First-principles data

| crystal | case | theory | remark | result |
|---|---|---|---|---|
| H_i near the a-HfO<sub>2</sub>/a-In<sub>3</sub>GaZn<sub>2</sub>O<sub>8</sub> interface | 0.1 Å into the amorphous HfO2 from interface 2, bonded to 1 O at charge +1, bonded to 1 Hf + 1 In at charge -1 | r2SCAN | one site in one model; one charge is only metastable; the same calculation in HSE06 missed its lab check | trap energy E<sub>T</sub> − E<sub>V</sub> for the +1/0 transition, with respect to the a-In<sub>3</sub>GaZn<sub>2</sub>O<sub>8</sub> valence band 4.32 eV |
| an O vacancy near the interface of amorphous Al2O3 on amorphous In3GaZn2O8 | 2.3 Å into the amorphous In3GaZn2O8 from interface 1, at a site bonded to 2 Ga + 1 Zn | r2SCAN | one site in one model; one charge is only metastable; includes a wider rearrangement of the stack; not converged with the cell's size; a lower structure may be missing; the same calculation in HSE06 missed its lab check | trap energy E<sub>T</sub> − E<sub>V</sub> for the +2/+1 transition, with respect to the a-In<sub>3</sub>GaZn<sub>2</sub>O<sub>8</sub> valence band 2.73 eV |